At the PBEsol on rescaled r²SCAN geometries level, B trapped at a vacancy in Zr (space group P63/mmc) (vacancies in equilibrium, under 1 bar each of B2H6 and H2, if no compound forms) (remark: not checked against measurements; a site further from the vacancy may bind it more) shows a log10 of the equilibrium concentration of dissolved B in atoms per host atom at 100 °C of -16.0 and a log10 of the equilibrium concentration of dissolved B in atoms per host atom at 400 °C of -6.2.
According to RPBE on rescaled r²SCAN geometries, the B interstitial in AuAl2 (space group Fm-3m, No. 225) (B_Au plus the kicked-out Au atom, p_B2H6 = p_H2 = 1 bar, competing compounds not considered) (remark: not checked against measurements; the lowest interstitial has a host atom off its site, which may take a high barrier to reach) has a log10 of the equilibrium concentration of dissolved B in atoms per host atom at 100 °C of -30.4, a log10 of the equilibrium concentration of dissolved B in atoms per host atom at 400 °C of -14.1 and a log10 of the equilibrium concentration of dissolved B in atoms per host atom at 800 °C of -6.4.